Compound & Symmetry & Functional & Result & measured \\
\hline
orthorhombic Au$_{2}$O$_{3}$ (gold(III) oxide) & Fdd2, #43 & r²SCAN & stiffness matrix element C$_{11}$ 212 GPa; stiffness matrix element C$_{12}$ 79.6 GPa; stiffness matrix element C$_{13}$ 87.6 GPa; stiffness matrix element C$_{22}$ 237 GPa; stiffness matrix element C$_{23}$ 77.1 GPa; stiffness matrix element C$_{33}$ 94.6 GPa & - \\
monoclinic Sn$_{2}$Se$_{3}$S & Pm, #6 & r2SCAN+rVV10 and r2SCAN & stiffness matrix element C$_{46}$ -1.0 GPa & - \\
orthorhombic MgAl$_{4}$S$_{7}$ & Pmn2$_{1}$, #31 & r²SCAN & stiffness matrix element C$_{44}$ 10.5 GPa; stiffness matrix element C$_{55}$ 19.2 GPa; stiffness matrix element C$_{66}$ 19.5 GPa & - \\
tetragonal K$_{4}$CdV$_{5}$O$_{15}$Cl & P4, #75 & r²SCAN & stiffness matrix element C$_{11}$ 99.5 GPa; stiffness matrix element C$_{12}$ 43.1 GPa; stiffness matrix element C$_{13}$ 19.7 GPa; stiffness matrix element C$_{33}$ 37.0 GPa; stiffness matrix element C$_{44}$ 13.7 GPa; stiffness matrix element C$_{66}$ 29.0 GPa & - \\
orthorhombic DyAgSe$_{2}$ & P2$_{1}$2$_{1}$2$_{1}$, #19 & r²SCAN & stiffness matrix element C$_{11}$ 80.8 GPa; stiffness matrix element C$_{12}$ 38.8 GPa; stiffness matrix element C$_{13}$ 44.9 GPa; stiffness matrix element C$_{22}$ 82.5 GPa; stiffness matrix element C$_{23}$ 47.7 GPa; stiffness matrix element C$_{33}$ 99.9 GPa & - \\
orthorhombic Ga$_{2}$S$_{3}$ (gallium(III) sulfide) & Imm2, #44 & r²SCAN & stiffness matrix element C$_{44}$ 30.0 GPa; stiffness matrix element C$_{55}$ 29.9 GPa; stiffness matrix element C$_{66}$ 11.6 GPa & - \\
zinc blende copper(I) chloride & - & r²SCAN & stiffness matrix element C$_{11}$ 64.2 GPa; stiffness matrix element C$_{12}$ 53.6 GPa; stiffness matrix element C$_{44}$ 13.1 GPa & C11 = 45.4 GPa (cubic, single crystal, 298 K), C12 = 36.2 GPa (sphalerite, 300 K), C44 = 15.7 GPa (cubic ZnS structure) \\
monoclinic MgCd$_{2}$O$_{3}$ & Cc, #9 & r²SCAN & stiffness matrix element C$_{11}$ 160 GPa; stiffness matrix element C$_{12}$ 97.4 GPa; stiffness matrix element C$_{13}$ 80.6 GPa; stiffness matrix element C$_{22}$ 163 GPa; stiffness matrix element C$_{23}$ 84.9 GPa; stiffness matrix element C$_{33}$ 164 GPa & - \\